| Compound | System | Theory | Remark | Result |
|---|---|---|---|---|
| amorphous Al2O3 | reaction Al-O + H2 → Al-H + H-O of one molecule with one Al-O bond, at one 1.78 Å bond picked as typical, with the attacked Al bonded to 5 O, and the leaving O to 3 Al at angles of 129° and 136° to the bond, with the molecule beside it, before it reacts | r²SCAN+rVV10 | a learned potential made the glass | interatomic distance from the attacked Al center to the leaving-group O 1.78 Å; Al(attacked)–H(attacking, from the molecule) distance 3.15 Å; distance of the transferred hydrogen from the incoming molecule's attacking hydrogen 0.74 Å; interatomic distance between the departing O and the migrating H 2.63 Å |
| monoclinic ZrO₂ | Re incorporated on the Zr sublattice, spin magnetic moments of 1 and 0 μB in charge states -4 and -5, respectively | DD-r²SCAN | one charge is never the lowest (negative U) | (4-/5-) thermodynamic transition level above the valence band edge 5.31 eV; (4-/5-) thermodynamic transition level below the conduction band edge 0.70 eV |
| amorphous In-Ga-Zn oxide (In:Ga:Zn = 1:1:4) | Zn atom (bonded to 4 O; 3.84 Å from the defect) at an O vacancy (charge +2; the missing O was bonded to 1 In and 3 Zn; nearest metals In at 2.0 Å, Zn at 2.4 Å, Zn at 2.4 Å, Zn at 2.5 Å and Zn at 3.1 Å) | LAK on r²SCAN geometries | such values missed their lab check; a learned potential made the glass | ⁶⁷Zn NMR quadrupolar coupling parameter C_Q 16.8 MHz |
| methylated a-SiO₂ slab modeling SiOCH, bearing 2.8 Si-CH₃ groups and 1.4 OH groups per nm² | tetrakis(dimethylamido)titanium adsorbed, A = 1.45 nm² per cell | optB88-vdW//r²SCAN+rVV10 | not checked against measurements; one patch of a glass that a learned potential made; the slab may have a lower form | molecular E_ads, negative for exothermic adsorption -1.16 eV |
| AbC/AcB structure of antiparallel (AP) bilayer SnS₂ | layers pressed together at 2 GPa, registry given from bottom to top, anions as capital letters | HSE06 on r²SCAN+rVV10 geometries | not checked against measurements | calculated bandgap 2.3 eV |
| hexagonal wurtzite AlN(0001) slab between the Si-terminated (001) surfaces of two NiSi₂ electrodes shorted together | 8 cation monolayers, fluorite-structured NiSi₂ epitaxially strained to the film, atomically sharp interfaces, single domain | r²SCAN+rVV10 | the same calculation in HSE06 missed its lab check; an electrode reconstructed | electron Schottky barrier height with polarization pointing away from the interface 1.54 eV; EC − EF at the interface that the polarisation points towards 2.29 eV; depth of the valence-band maximum below the electrode Fermi level (P away from the interface) 3.41 eV; Schottky barrier for holes ΦBp (P toward the contact) 2.66 eV |
| amorphous InGaZnO4 (cooled at 270 K/ps) | Zn atom (bonded to 4 O; to 5 O without the defect; 3.14 Å from the defect) at interstitial H (charge -1; as H on metal; nearest metals Zn at 1.6 Å, Zn at 2.0 Å, In at 2.7 Å, Ga at 2.8 Å and Zn at 3.1 Å) | LAK on r²SCAN geometries | such values missed their lab check; a learned potential made the glass; usually not the lowest form at this charge; includes a lasting rearrangement of the glass | ⁶⁷Zn NMR quadrupolar coupling parameter C_Q -26.0 MHz |
| the reaction CF3CHCHC(CF3)O* → CF3CCHC(CF3)O* + H* on Al-terminated θ-CuAl2(001) | - | optB88-vdW//rev-vdW-DF2 | the same calculation in rev-vdW-DF2 missed its lab check | ETS − EIS, with the adsorbed reactant as initial state 1.47 eV; transition-state level on the energy profile, with the gas-phase reactant as zero -2.06 eV |
| gaseous TiH(NHMe)3 | name: hydridotris(methylamido)titanium | binary-encounter-Bethe (BEB) theory on Hartree-Fock orbitals with an ωB97M-V threshold | not checked against measurements; Hartree-Fock's electronic state may differ from DFT's | total EI cross section (10 eV) 0.628 Å²; total EI cross section (12 eV) 1.72 Å²; total EI cross section (15 eV) 3.63 Å²; total EI cross section (20 eV) 7.83 Å²; total EI cross section (30 eV) 14.0 Å²; total EI cross section (50 eV) 19.1 Å² |
| wurtzite Ga0.75Sc0.25N with La on 8.33% of the cation sites | stress-free, one quasi-random Ga32Sc12La4N48 cell | r²SCAN+rVV10 | not checked against measurements | longitudinal acoustic velocity along c (open circuit) 6.78 km s⁻¹ |
| rutile GeO₂ | Sn incorporated on the Ge sublattice, neutral, defect concentration 1 × 10²⁰ cm⁻³ | HSE06 (partly with r²SCAN force constants) + T-matrix and Boltzmann transport | the same calculation in r2SCAN missed its lab check | average inverse relaxation time for phonon-defect scattering at 1.5 THz (mass term only) 0.070 ns⁻¹; average inverse relaxation time for phonon-defect scattering at 2 THz (mass term only) 0.25 ns⁻¹; average inverse relaxation time for phonon-defect scattering at 3 THz (mass term only) 2.0 ns⁻¹; average inverse relaxation time for phonon-defect scattering at 4 THz (mass term only) 16 ns⁻¹; average inverse relaxation time for phonon-defect scattering at 6 THz (mass term only) 26 ns⁻¹; average inverse relaxation time for phonon-defect scattering at 8 THz (mass term only) 15 ns⁻¹ |
| RhAl(001)/KNbO₃(001)/RhAl(001) capacitor (P4mm film, Rh-terminated electrodes) under short-circuit boundary conditions | 17 cation planes thick, ending in NbO2, CsCl-type RhAl strained to fit the film, abrupt single-domain model, at the interface that the polarization points toward | r²SCAN+rVV10 | not checked against measurements; the electrode is strained by up to 5.6% | number of contacts per unit area between film O and electrode Rh atoms 12.7 per nm²; length of the shortest contact between oxygen in the film and rhodium in the electrode 2.11 Å; average O–Rh contact length (O in the film, Rh in the electrode) 2.11 Å; number of contacts per unit area between film Nb and electrode Rh atoms 25.4 per nm²; length of the shortest contact between niobium in the film and rhodium in the electrode 2.84 Å; average Nb–Rh contact length (Nb in the film, Rh in the electrode) 2.84 Å |